We ran r2SCAN on a Ga atom (bonded to 4 O; to 5 O without the defect; 2.27 Å from the defect) at an O vacancy holding one H (charge +1; as H on metal; the missing O was bonded to 3 In and 1 Ga; nearest metals In at 2.2 Å, Ga at 2.3 Å, In at 2.3 Å, In at 2.7 Å and Ga at 3.6 Å) in amorphous InGaZnO4 (remark: not checked against measurements; a learned potential made the glass; without the cell's charged background, about 0.2 eV higher per unit of positive charge; with the core hole its sign may differ) and found that its initial-state ΔBE(Ga 1s) vs. the Ga mean in the defect-free film is -0.15 eV and its Ga 1s binding energy shift without final-state effects, relative to the same atom in the absence of the defect is 0.17 eV.

When a Ga atom (bonded to 5 O; 3.66 Å from the defect) at an O vacancy (charge 0; the missing O was bonded to 1 In, 1 Ga and 2 Zn; nearest metals In at 1.5 Å, Ga at 1.8 Å, Zn at 1.8 Å, Zn at 2.8 Å and Ga at 3.7 Å) in amorphous indium gallium zinc oxide with an atomic ratio of In:Ga:Zn = 2:1:1 is calculated with r2SCAN (remark: not checked against measurements; a learned potential made the glass; with the core hole its sign may differ), the initial-state ΔBE(Ga 1s) vs. the Ga mean in the defect-free film is -0.24 eV and the Ga 1s binding energy shift without final-state effects, relative to the same atom in the absence of the defect is 0.14 eV.

When a Ga atom (bonded to 4 O; 3.01 Å from the defect) at interstitial H (charge -1; as H on metal; nearest metals In at 1.9 Å, In at 2.0 Å, Ga at 2.8 Å, Ga at 3.0 Å and In at 3.3 Å) in amorphous indium gallium zinc oxide with an atomic ratio of In:Ga:Zn = 2:2:1 is calculated with r2SCAN (remark: not checked against measurements; a learned potential made the glass; usually not the lowest form at this charge; without the cell's charged background, about 0.2 eV higher per unit of positive charge; with the core hole its sign may differ), the initial-state ΔBE(Ga 1s) vs. the Ga mean in the defect-free film is 0.03 eV and the Ga 1s binding energy shift without final-state effects, relative to the same atom in the absence of the defect is -0.01 eV.

We ran r2SCAN on a Ga atom (bonded to 5 O; to 4 O without the defect; 3.92 Å from the defect) at interstitial H (charge -1; as H on metal; nearest metals Ga at 1.6 Å, Ga at 1.9 Å, Ga at 2.8 Å, Ga at 2.9 Å and Ga at 2.9 Å) in a-Ga2O3 (remark: not checked against measurements; a learned potential made the glass; usually not the lowest form at this charge; without the cell's charged background, about 0.2 eV higher per unit of positive charge; with the core hole its sign may differ) and found that its initial-state ΔBE(Ga 1s) vs. the Ga mean in the defect-free film is -0.34 eV and its Ga 1s binding energy shift without final-state effects, relative to the same atom in the absence of the defect is -0.59 eV.